Simulation summary

(010)-oriented Cd4HgS4Te surface (space group Cm, No. 8), slab thickness = 8.4 Å
functional: DFT-r2SCAN
ionization potential (IP): 5.94 eV

(100)-oriented β-NaFeO2-type MgSnN2 surface, slab thickness = 8.9 Å
functional: DFT (LDA)
ionization potential (IP): 4.79 eV

(110)-oriented NiVO4 surface (space group C2/c, No. 15), slab thickness = 9.0 Å
functional: BLYP
ionization potential (IP): 7.30 eV

CdCl2-type NiO2, ultrathin sheet, 3-layer slab
functional: rVV10
ionization potential (IP): 8.13 eV

(11-20)-oriented La5As4Bi surface (space group R-3m, No. 166), slab thickness = 8.7 Å
functional: DFT-HSE06
ionization potential (IP): 3.55 eV

In4NP3, (11-20) film, about 10 Å thick, with Sb for the outermost P
functional: vdW-DF3-opt1
ionization potential (IP): 4.97 eV

HfZrS2Se2 (space group P21/m, No. 11), ultrathin sheet, 2-layer slab
functional: r2SCAN+D3(BJ)
ionization potential (IP): 6.21 eV

(100)-oriented NbAsO5 surface (space group P4/n, No. 85), slab thickness = 16.5 Å
functional: DFT-HSE06
ionization potential (IP): 8.89 eV